Simulation summary

Compound; System; Functional; Remark; Result
molybdenum-doped SnO2 (space group P42/mnm) with 4.17% of the tin substituted (1.1×10²¹ dopant atoms/cm³); neutral dopants in a periodic supercell, undoped r2SCAN lattice parameters, without SOC; HSE06 on r2SCAN geometries; not checked against measurements; "calculated mean energy of the second-lowest majority-spin impurity band in the gap (above the valence band edge) 2.18 eV; calculated bottom of the second-lowest majority-spin impurity band in the gap (above the valence band edge) 2.16 eV; calculated top of the second-lowest majority-spin impurity band in the gap (above the valence band edge) 2.20 eV; filling of the second-lowest majority-spin impurity band in the gap 100 %; share on Mo of the second-lowest majority-spin impurity band in the gap 70 %; proportion of the second-lowest in-gap impurity band localised on the neighbours of Mo (majority spin) 21 %"
3C-SiC (F-43m) with In on 3.7% of the C sites (1.8×10²¹ cm⁻³); periodic array of neutral dopants, at the undoped r2SCAN lattice, no spin-orbit coupling; HSE06 on r2SCAN geometries; not checked against measurements; "calculated mean energy of the second-lowest majority-spin impurity band in the gap (above the valence band edge) 2.19 eV; calculated bottom of the second-lowest majority-spin impurity band in the gap (above the valence band edge) 1.71 eV; calculated top of the second-lowest majority-spin impurity band in the gap (above the valence band edge) 2.50 eV; filling of the second-lowest majority-spin impurity band in the gap 89 %; share on In of the second-lowest majority-spin impurity band in the gap 29 %; proportion of the second-lowest in-gap impurity band localised on the neighbours of In (majority spin) 26 %"
Si-doped GaN (P63mc, 6.25% of N sites substituted, 2.7×10²¹ cm⁻³); neutral dopants in a periodic supercell, undoped r2SCAN lattice parameters, without SOC; TASK on r2SCAN geometries; "not checked against measurements; the valence band edge is ill-defined"; "calculated mean energy of the second-lowest majority-spin impurity band in the gap (above the valence band edge) 0.82 eV; calculated bottom of the second-lowest majority-spin impurity band in the gap (above the valence band edge) 0.49 eV; calculated top of the second-lowest majority-spin impurity band in the gap (above the valence band edge) 1.84 eV; filling of the second-lowest majority-spin impurity band in the gap 97 %; share on Si of the second-lowest majority-spin impurity band in the gap 23 %; proportion of the second-lowest in-gap impurity band localised on the neighbours of Si (majority spin) 28 %"